{"compound": "NiPtTe₃", "space_group": "R3̄m", "method": "r2SCAN+rVV10", "shear modulus [GPa]": 27.8, "elastic modulus (E) [GPa]": 71.5, "Poisson ratio (ν)": 0.29, "density [g/cm^3]": 9.22, "hydrostatic bulk modulus [GPa]": 45.9, "universal anisotropic index": 3.1}
{"compound": "Hf₄CoGa₃", "space_group": "Pmm2", "method": "r²SCAN", "DOS at E_F with SOC [per eV per atom]": 0.54}